First-principles data

The (110) surface plane of Ti₄Ru₅Ge (titanium ruthenium germanide) in No. 123 (8.6 Å film) was studied in DFT-PBEsol, where its electron work function equals 4.62 eV.
A Cd-for-W substitution in tungsten monoboride (WB) in No. 15 (1 in 14) was studied in GAM, where its density of states N(E) averaged over approximately EF ± 0.4 eV equals 0.371 states/eV per atom.